1. (111)-oriented bixbyite In2O3 fluorinated to 3.4 bridging F per nm² and then covered with 2.3 adsorbed HF per nm², removal of one surface atom as InF3(g), 1.78 nm² surface cell: r2SCAN+rVV10 (remark: not checked against measurements; a rebuilt layer, which a real surface needn't reach; an upper bound) removal energy (at the easiest site found, with any ligands taken from the surface) 5.16 eV